First-principles data

Hf₄Si₂CO (space group P3̄m1); SOGGA; electronic DOS in a window of about ±0.2 eV centered on the Fermi energy 0.337 states/eV per atom